Computed values

At the r2SCAN+D4 level, an atomically thin sheet of ordered In0.5Ga0.5Se (space group #12) (2 layers thick) shows an ionization potential of 5.84 eV.

According to hybrid DFT (HSE06), Se_{As} in a sheet of AsP3 (1/12 substitution) (remark: doubtful) has an electron affinity of 4.32 eV.

According to DFT (r2SCAN), the (110) surface of Cs2RuCl6 (space group Fm-3m) (14.3 Å film) has an ionization potential of 5.96 eV.

At the SevenNet-0 (machine-learned potential) level, Mg3Zn5O8 (space group Pm) shows an energy of mixing from ZnO and MgO in the R3m structure of -7.542 meV/atom.

At the DFT (r2SCAN) level, the (010) Nb2IrPdSi2 surface (space group #26) (slab thickness = 7.3 Å) shows a density of states within about 0.2 eV of the Fermi level of 0.712 states/eV per atom.

At the DFT (PBEsol) level, Sr2Cu2Zn (space group #71) (remark: without LO-TO splitting) shows a highest zone-center phonon of 220 cm-1.

According to DFT (r2SCAN), As substituting for Ge (next to 3 Ge and 1 Si) in SiGe (space group Cmc21) (1 in 18) has a substitution energy of 0.40 eV.

At the DFT (PBEsol) level, Cd substituting for Cu in Rb2Cu2TiS4 (space group P42/mcm) (1 in 8) (remark: doubtful: the moment doesn't fit the electron count, so bands are partly filled on this k-mesh) shows a net spin moment of the cell of 0.778 μB and a largest spin moment on one atom of 0.214 μB.

According to hybrid DFT (HSE06), neutral B_{i} in Ca3Pt6B2Si (space group #12) (36-atom host supercell, chemical potentials taken from the elemental phases) (remark: doubtful: it includes the strain energy of another functional's geometry) has a formation energy of 2.32 eV.

According to MACE-MPA-0 (machine-learned potential), neutral Va_{B} (10-fold site) in Mn5B3 (space group #69) (32-site supercell, μ_Mn at the Mn-rich limit) has a formation energy of 1.05 eV.

According to TM, neutral Zr_{Sc} in ScZrZn2 (space group #225) (32-atom host supercell, chemical potentials taken from the elemental phases) (remark: doubtful: it includes the strain energy of another functional's geometry) has a formation energy of 0.01 eV.

At the DFT (PBEsol) level, LuHOSe (space group #11) shows a lowest optical phonon at the zone centre (negative if imaginary) of 69.62 cm⁻¹, a mean electronic relative permittivity of 5.846 and a long-wavelength refractive index (mean over directions) of 2.418.

At the DFT (r2SCAN) level, Ag_{Sr} in Sr2SnO4 (space group #64) (1/8 substitution) shows a net spin moment of the cell of 1 μB and a largest spin moment on one atom of 0.344 μB.

According to DFT (r2SCAN), As substituting for S (site 2 of 3) in Pb5SnS3Se3 (space group P3m1) (16.7% As) has a lattice constant a of 4.256 Å, a lattice constant c of 21.11 Å, a mean distance from the doped site to its 6 nearest neighbours of 2.946 Å and a change in volume per atom of -0.331 %.

According to PET-OMat-S (machine-learned potential), Ca2Ir2InSn3 (space group #8) has a bulk modulus of 72 GPa.

At the PET-OMAD-S (machine-learned potential) level, the (110) ordered Ta0.25Nb0.75Ru surface (space group #123) (slab thickness = 6.4 Å) shows a surface energy of 2.42 J/m2.

According to DFT (r2SCAN), Ba_{K} (12-fold site) in K8Na3Tl13 (space group #166) (1/8 substitution) has a density of states within about 0.4 eV of the Fermi level of 0.245 states/eV per atom.

At the DFT (PBEsol) level, a (001) film of Ce2S3 (about 8 Å thick, with Te for the outermost S) shows a mean distance to the nearest neighbour of 2.819 Å, a height between the outermost atoms of 7.783 Å and a distance from a replaced site to the nearest atom of the rest of the film of 3.063 Å.

According to PET-MAD-S 1.6 (machine-learned potential), CuAgPbTe3 (space group #1) has a volume of 32.3 Å³/atom.

At the r2SCAN+SOC level, ZrVCu2Ge4 (space group #99) shows a density of states within about 0.4 eV of the Fermi level of 0.303 states/eV per atom.

According to N12, TaAs2 (space group #12) has a calculated gap between filled and empty levels of 0.000 eV.

At the hybrid DFT (HSE06) level, the (11-20) PbSnTe2 surface (space group #166) (slab thickness = 4.5 Å) shows an electron affinity of 3.53 eV.

At the hybrid DFT (HSE06) level, neutral Pt_{Cu} (site 1 of 3) in PtPd4Cu3 (space group #51) (32-atom host supercell, chemical potentials taken from the elemental phases) (remark: doubtful: it includes the strain energy of another functional's geometry) shows a formation energy of 0.25 eV.

At the HSE12 level, the (11-20) ordered Hf0.5Ti1.5CN surface (space group #160) (slab thickness = 7.7 Å) (remark: doubtful: it includes the strain energy of another functional's geometry) shows a surface energy of 3.33 J/m2.

According to DFT (PBEsol), the (100) Au2CuSn3 surface (space group #12) (slab thickness = 19.5 Å) has a surface energy of 0.93 J/m2.

According to DFT (r2SCAN), InTaO3 (space group #12) has a bulk modulus of 37 GPa.

According to r2SCAN+SOC, K substituting for Cs in Cs2NbClI5 (space group I4mm) (25% K) has a density of states within about 0.4 eV of the Fermi level of 0.733 states/eV per atom.

According to PET-OMat-S (machine-learned potential), the (100) NbSiC2 surface (space group #31) (slab thickness = 4.8 Å) has a surface energy of 1.87 J/m2.

According to DFT (PBEsol), neutral Va_{Li} in Li2ZnGeO4 (space group #31) (calculated in a cell of 32 atoms) has a net spin moment of the cell of 1 μB and a largest spin moment on one atom of 0.171 μB.

At the DFT (PBEsol) level, Sn substituting for In in Mg3Pd4In2 (space group P-3m1) (1 in 8) shows a density of states within about 0.4 eV of the Fermi level of 0.369 states/eV per atom.

According to N12, La4Ni5PtMn2Si8 (space group #121) (remark: doubtful: it includes the strain energy of another functional's geometry) has an energy of mixing from La2Ni3MnSi4 and La2Pt3MnSi4 in the P-4m2 structure of -13.98 meV/atom.

At the DFT (PBEsol) level, Sn_{Si} in WTi2C2Si (space group #194) (1/8 substitution) shows a density of states within about 0.4 eV of the Fermi level of 0.472 states/eV per atom.